First-principles data

ordered Hg0.5Zn0.5Se, film with its surfaces parallel to the (100) planes, thickness ≈ 11 Å, indexed as {10-10} in the underlying hexagonal cell / HSE06 / E_vac − E_CBM 4.29 eV
YRhPt (space group No. 74), neutral antisite platinum on the yttrium sublattice, 36-atom simulation cell, with respect to the elemental phases / PBEsol (remark: doubtful: it relaxed to a cell whose proportions differ from the given one's by over 8%) / E_form 1.68 eV
LiAlCu6 (space group No. 123) / vdW-DF3-opt1 / average DOS within approximately ±0.4 eV of the Fermi level 0.298 states/eV per atom
Ca2La3Sn3 (space group P63/mcm) / HSE06 (remark: doubtful: the average over energy may be far from the value at the Fermi level itself, and can even change the other way) / average DOS within approximately ±0.4 eV of the Fermi level 0.399 states/eV per atom
ordered Cs0.5Rb0.5HBr2 (space group No. 97) / PET-OMat-S (machine-learned potential) / elastic tensor component C44 4.22 GPa / maximum phonon frequency at Γ (simulation cell) 902.5 cm⁻¹ / νH 0.286 / polycrystalline P-wave velocity 2.214 km/s / S-wave velocity of the polycrystalline material 1.213 km/s / elastic Debye temperature θD 123.1 K
ordered GaAs0.375Sb0.625 (space group No. 38), neutral antisite gallium on the arsenic sublattice (site 2 of 2), 32-atom simulation cell, with respect to the elemental phases / SG4 (remark: doubtful: it includes the strain energy of another functional's geometry) / E_form 1.38 eV
W4MoS7Se3 (space group Cm), neutral W vacancy (site 2 of 4), 30-atom cell, from the pure elements / r2SCAN (remark: doubtful: it includes the strain energy of another functional's geometry) / E_form 5.62 eV
antiperovskite Sr3GeO(0 0 1) slab (space group No. 62), t_film = 10.6 Å / PBEsol+D3 / E_vac − E_CBM 0.32 eV
Ti6PdIn (space group No. 200), substitutional gold impurity at the palladium site, substituted fraction x = 1/4 / r2SCAN / a-axis length 5.139 Å / average bond length at the dopant site (12 nearest neighbors) 2.873 Å / volume change per atom 0.302 %
TaRuAu(1 1 0) slab (space group No. 107), t_film = 11.7 Å / WC (remark: doubtful: it includes the strain energy of another functional's geometry) / E_surf 2.08 J m⁻²
B6P5As (space group No. 8), neutral phosphorus monovacancy (site 1 of 5), simulation box of 24 atoms / r2SCAN (remark: doubtful) / largest on-site spin moment 0.338 μB
Sr3Ag9Zn2 (space group No. 71), substitutional calcium impurity at the strontium site (16-fold site), doped with 11.1% calcium / r2SCAN / a-axis length 4.643 Å / b 10.04 Å / lattice constant c 13.34 Å / average bond length at the dopant site (16 nearest neighbors) 3.466 Å / volume change per atom -0.449 %
Zr2AlSi2 (space group No. 2) / r2SCAN / a-axis length 5.234 Å / b 5.326 Å / lattice constant c 7.253 Å
D019 TiCo3 (space group P63/mmc), (0001) surface, 8.2 Å film / PBEsol / WF 4.93 eV
YPd2Si (space group Pnma), (100) surface, 10.9 Å film / r2SCAN+SOC / average DOS within approximately ±0.2 eV of the Fermi level 0.557 states/eV per atom
SrPd4Si4 (space group No. 87) / PBEsol / calculated electronic band gap 0.00 eV